Simulation summary

formula & symmetry & system & method & result \\
\hline
Ge2As2Se5 & P-3m1 & - & r²SCAN+rVV10 & layer thickness d (between outermost atomic centres) 12.92 Å; relaxation strain of the exfoliated layer -0.2 %; centre-to-centre layer separation in the crystal 15.82 Å; d_min (interlayer, atom to atom) 3.66 Å \\
Hf4NiP & P4/mcc, #124 & (100) surface plane, terminated by a half-occupied layer of P over Hf & r2SCAN meta-GGA & outward relaxation of surface P atoms relative to the slab center -0.26 Å \\